Simulation summary

r²SCAN gives an H atom (of a hydroxyl; nearest O at 0.995 and 1.77 Å; its O has Zn at 1.94 Å (which has 4 O), Zn at 2.12 Å (4 O), In at 2.32 Å (5 O)) at interstitial H (charge -1; as a hydroxyl; nearest metals Zn at 2.3 Å, Zn at 2.4 Å, Ga at 3.0 Å, In at 3.0 Å and Zn at 3.0 Å) in amorphous InGaZnO4 of low density (5.53 g/cm³) (remark: such values missed their lab check, which had only other elements; a learned potential made the glass; metals trap two of the electrons, and in HSE06 such forms are almost never as stable as charge +1; includes a lasting rearrangement of the glass) a C_Q(²H) of 0.212 MHz and a quadrupole asymmetry parameter η of 0.07.